Simulation summary

We ran r²SCAN on HfBi [#129] and found that its net magnetic moment μ is 0.0 μ_B/atom. When LiCoV4O8 [Imm2] is calculated with r²SCAN+U, the largest site-resolved magnetic moment is 2.47 Bohr magnetons, the magnetisation μ_0M is 0.32 T and the energy of the lowest non-ferromagnetic order relative to the ferromagnetic state is -30 meV per magnetic atom. When K2SnO2 [#2] is calculated with r²SCAN, the formation energy per atom is -1.6 eV per atom. When Sr2GeAs4 [#122] is calculated with HSE, the calculated bandgap is 0.8 eV. We ran r²SCAN on a neutral vacancy on the oxygen sublattice in SrLa7Cr4Ru4O24 [#1] (O-rich) and found that its defect formation energy is 4.0 eV. When a (12-3)-oriented Cu2ZnGeO4 surface [#13] is calculated with r²SCAN, the surface energy γ is 1.0 J/m^2. When a (131)-oriented Na3AgSn2S6 surface [#12] is calculated with r²SCAN+rVV10, the ionization energy is 5.3 eV. When CdSe3I2 [#2] is calculated with a learned potential, on a structure that the potential relaxed and DFT didn't, the MLIP-relaxed volume (no DFT relaxation) is 32.82 Å³ per atom, the formation energy from a machine-learning potential on its own relaxed structure without DFT relaxation is -0.299 eV per atom and the ΔE_MLIP vs. competing phases (MLIP-relaxed, not DFT-relaxed) is 55 meV/atom. When Pt3Cd7 [#139] is calculated with r²SCAN, the net magnetic moment μ is 0.0 μ_B/atom. We ran r²SCAN on CaMgAl2Si2N6 [#4] and found that its average volume per atom is 11 Å³ per atom. We ran r²SCAN+rVV10 on a (101)-oriented surface of Ba2P2S6 (barium hexathiodiphosphate(IV)) [#2] and found that its surface energy γ is 0.3 J/m^2. We ran r²SCAN on SrCuSi [#71] and found that its net magnetic moment μ is 0.0 μ_B/atom. When the (101) surface of (C3AsN3BrF7)(C3AsN3F8)3 [P1] is calculated with r²SCAN+rVV10, the surface energy γ is 0.1 J/m^2. When Cu3SeI2 [#44] is calculated with r²SCAN, the average volume per atom is 25 Å³ per atom. When Sr2Y3O3N2 [#139] is calculated with r²SCAN+rVV10, the formation energy per atom is -2.6 eV per atom. When AlTiO3 [Cc] (ion: O, by: vacancy, directions: 1) is calculated with r²SCAN+U (on a learned potential's structures, which DFT didn't relax again where its forces were small, with any size correction from that potential's own relaxations) (remark: here with no correction for the supercell's size), the diffusion barrier of oxygen vacancies along the easiest route is 0.75 eV. When Hf4TaGe3 [#140] is calculated with r²SCAN, the bulk modulus is 154 GPa. We ran r²SCAN on a (10-12)-oriented MgRh2Ga surface [#194] and found that its work function φ is 4.3 eV. When La2GaOBrF [#63] is calculated with r²SCAN+rVV10, the calculated bandgap is 0.0 eV. When CuTiTaO5 [#62] is calculated with r²SCAN, the average volume per atom is 14 Å³ per atom. We ran HSE on ZnAs2O4 [P42/mbc] and found that its calculated bandgap is 4.2 eV. We ran r²SCAN+rVV10 on Sr2La2Bi3 [#166] and found that its ρ is 6.25 g cm⁻³, its energy above the lowest-energy combination of other phases is 124 meV/atom, its E_coh per atom is 3.91 eV per atom and its DOS(E_F) is 0.05 per eV per atom. We ran G0W0 from r²SCAN on HfTa2O3(PO4)2F2 [#4] (start: r²SCAN) and found that its minimum direct band gap E_g (G0W0 on r2SCAN) is 5.14 eV and its direct QP gap minus fundamental QP gap (G_0W_0 from r2SCAN) is 0.00 eV. When a (001)-oriented TaPd5Te surface [#123] is calculated with GGA-PBEsol, the work function φ is 4.6 eV. We ran HSEsol on Ca2La2NiO7 [Pc] and found that its calculated E_g (direct) is 3.15 eV, its calculated band gap with SOC is 3.12 eV, its ρ is 5.87 g cm⁻³ and its energy above the lowest-energy combination of other phases is 36 meV/atom. When NaThMg2P2N [#129] is calculated with r²SCAN+rVV10, the ρ is 4.56 g cm⁻³, the energy above the lowest-energy combination of other phases is -10 meV/atom and the E_coh per atom is 4.47 eV per atom. We ran DFT-LDA on Ba3PbSn4O12 [P4mm] and found that its hydrogenic donor binding energy is 3.2 meV, its effective Bohr radius of a hydrogenic donor is 66.4 angstrom and its static permittivity ε_s in the screened Coulomb potential of a point charge is 34.7. We ran r²SCAN+rVV10 on a (211)-oriented Ba4HfBi4 surface [#218] (remark: may be polar) and found that its surface energy γ is 0.7 J/m^2. When Ni37Os2O40 [P1] is calculated with r²SCAN+U, the bulk modulus is 209 GPa. We ran r²SCAN+rVV10 on pyrite-type rhodium diselenide and found that its net magnetic moment μ is 0.0 μ_B/atom. When hydrogen at an interstitial site in PbIn4Te3 [#140] is calculated with r²SCAN+rVV10, the change in total cell magnetisation on addition of one hydrogen atom is 0.00 Bohr magnetons. When Ti2Os3Si [#65] is calculated with GGA-PBEsol, the formation energy per atom is -0.6 eV per atom.